DFT results

According to PBEsol, VPt4Si5 (space group P3m1) ((0001)-plane biaxial strain: +1.6%) has a calculated band gap Eg of 0.0 eV.